Calculated properties

With r²SCAN, we obtain for a Ga atom (bonded to 4 O; 3.03 Å from the defect) at interstitial H (charge +1; as a hydroxyl; nearest metals In at 2.6 Å, Ga at 2.6 Å, In at 2.7 Å, Ga at 2.7 Å and Ga at 3.0 Å) in a-In–Ga–Zn–O with cation ratio In:Ga:Zn = 2:2:1 (remark: not checked against measurements; a learned potential made the glass; without the cell's charged background, about 0.2 eV higher per unit of positive charge; with the core hole its sign may differ) an initial-state ΔBE(Ga 1s) vs. the Ga mean in the defect-free film of 0.47 eV and a Ga 1s binding energy shift without final-state effects, relative to the same atom in the absence of the defect of 0.13 eV. With transition-state theory on RPBE//r2SCAN+rVV10, we obtain for the reaction Cl* + H* → HCl(g) (recombinative desorption) at the two atoms of one dimer (Ge-Cl and Ge-H) on otherwise H-covered Si(001)-2×1, with its top two layers of Ge (2.36 nm² surface cell) (remark: r2SCAN+rVV10 missed its lab check on barriers; the products lie above the transition state) a common logarithm of the reaction rate constant over the barrier (s⁻¹) at T = 400 °C of 1.9, a common logarithm of the reaction rate constant over the barrier (s⁻¹) at T = 600 °C of 4.5, a common logarithm of the reaction rate constant over the barrier (s⁻¹) at T = 800 °C of 6.2 and a common logarithm of the reaction rate constant over the barrier (s⁻¹) at T = 1000 °C of 7.3. Calculations on an ordered monolayer of the thiol C8H18S (R-SH → RS* + H*, R = octyl, H* on a surface anion) on pristine (101̄0) face of AlN (4.32 molecules/nm², 2 per cell) with optB88-vdW on rev-vdW-DF2 geometries (remark: not checked against measurements) yield an average reaction energy per adsorbate (uncoated surface and gas as reference, negative = favourable) of -3.83 eV. Calculations on the reaction Si2H6(g) → SiH3* + SiH3* (dissociative adsorption; SiH3 goes to the Si atom and SiH3 to the Ge atom) at the two atoms of one dimer (bare Si and bare Ge) on H-terminated Si₀.₇₅Ge₀.₂₅(001)-(2×1) apart from the reaction site, pseudomorphically strained to Si (−1.0%) (2.36 nm² surface cell) with r2SCAN+rVV10 (remark: this method missed its lab check on barriers; one random arrangement of the alloy) yield an Ea (relative to the adsorbed state) of 0.70 eV, a relative energy of the transition state (zero = separated reactants) of 0.21 eV, a barrier for the reverse reaction of 2.60 eV and a max(Ej − Ei) over all states i and later states j of the reaction path of 0.70 eV. Calculations on Ti-doped tetragonal ZrO₂ (P42/nmc) with 6.25% of the cation sites substituted (on a (111) polar-phase template at 0% epitaxial strain, in its own energetically favored orientation, one Zr₃₀Ti₂O₆₄ quasirandom configuration) with r2SCAN+rVV10 (remark: not checked against measurements) yield a tr(ε∞)/3 of 5.14. With r2SCAN+rVV10, we obtain for a F substitutional on Se (F_{Se}) in triclinic ordered GeSe₀.₇₅S₀.₂₅ [P1̄] (ordered compound, not a random alloy, Wyckoff site 2i, 3 × Ge at d_avg = 2.57 Å) a Q_Bader(F), q = +1 of -0.77 e and a Q_Bader(F), q = -1 of -0.79 e. With transition-state theory on optB88-vdW//r2SCAN+rVV10, we obtain for the reaction O-H* + Mo(NMe2)4 → O-Mo(NMe2)3* + HNMe2 (Mo(NMe2)4 = tetrakis(dimethylamido)molybdenum) on amorphous TiO2 with 4.1 OH per nm² (1.46 nm² cell, gas at 10 Pa) (remark: r2SCAN+rVV10 missed its lab check on sticking probabilities; a lower path may exist; an electron probably moves on adsorption; one patch of a glass that a learned potential made) a log10 of the net rate per site in s⁻¹ at 150 °C, for this reaction in the absence of competing ones of 4.2, a log10 of the net rate per site in s⁻¹ at 250 °C, for this reaction in the absence of competing ones of 4.1, a log10 of the net rate per site in s⁻¹ at 350 °C, for this reaction in the absence of competing ones of 4.1 and a log10 of the net rate per site in s⁻¹ at 450 °C, for this reaction in the absence of competing ones of 4.1. With HISS + transition-state theory with a kT/h prefactor, we obtain for regular Si–Si bond near the Si(001)/Si₄O₅N₂ interface (1.0 Å into the Si from interface 1, total charge 0, reaction: Si-Si + H2O → Si-OH + H-Si) (remark: one path at one site in one model; not checked against measurements) a base-10 logarithm of the zero-point-corrected forward rate in s⁻¹ at 125 °C of -14.3, a base-10 logarithm of the zero-point-corrected forward rate in s⁻¹ at 400 °C of -2.9, a log10(k_rev/s⁻¹) with zero-point energy correction at 125 °C of -12.4 and a log10(k_rev/s⁻¹) with zero-point energy correction at 400 °C of -1.8. Calculations on gaseous [BMe2(NH2)]2 with PBE0-D3(BJ) yield a distance from the central B to the ligand C atom of 1.600 angstrom, a distance from the central B to the ligand N atom of 1.611 angstrom, an IAO net atomic charge on the central boron atom of 0.31 e, a QTAIM atomic charge q(B) at the central atom of 2.05 e and an internuclear distance between the central atoms of 2.248 angstrom. Calculations on Ge-doped rutile TiO₂ (1 Ge replacing Ti in 8 formula units) (film orientation: (001), biaxial strain: -2%, SG: C2/m) with r2SCAN+rVV10 (remark: not checked against measurements) yield an average length of the bonds to titanium of 1.939 angstrom, a d_min of Ti bonds of 1.901 angstrom, a Ti-site ECoN of 6, a largest deviation of Ti from its ideal lattice site of 0.07 angstrom, an average length of the bonds to germanium of 1.891 angstrom and a d_min of Ge bonds of 1.888 angstrom. Calculations on hydroxylated β-Ga₂O₃(010) (initially 5.8 terminal and 5.8 bridging OH/nm²) with 2.9 OH/nm² replaced by Cl (1.37 nm² surface cell) with HSE06//r2SCAN+rVV10 yield a shift of the vacuum level from the unmodified surface, relative to the potential deep in the slab of 0.95 eV. Calculations on aniline adsorbed on α-cristobalite SiO₂(101) slab terminated with NH₂ at 4.9 groups/nm² (1.63 nm² supercell, gas pressure 10 Pa) with transition-state theory on optB88-vdW//r2SCAN+rVV10 (remark: not checked against measurements; the slab has a lower form; the surface is metastable, as it has a lower form) yield a common logarithm of the fraction of sites occupied by the intact molecule at equilibrium at 250 °C, disregarding reactions of -5.8.